First-principles data

## Al$_2$NP in Pmc2$_1$, #26
WC results
directionally averaged hole effective mass (harmonic mean): 0.450 m0

## SrAgAuGe2 in I-4m2
DFT (r2SCAN) results
volume per atom: 21.4 Å^3/atom

## TeAsCl in P3m1, #156
rVV10 results
bulk modulus B: 35 GPa

## Pd10ZnAg in C2/m
DFT-PBEsol results
density of states N(E) averaged over approximately E$_F$ ± 0.4 eV: 1.253 states/eV per atom
G$_H$: 54.20 GPa
Hill-averaged Young's modulus: 148.4 GPa
isotropic Poisson ratio (VRH): 0.369
polycrystalline longitudinal sound velocity: 4.724 km/s
aggregate shear-wave velocity V$_S$: 2.149 km/s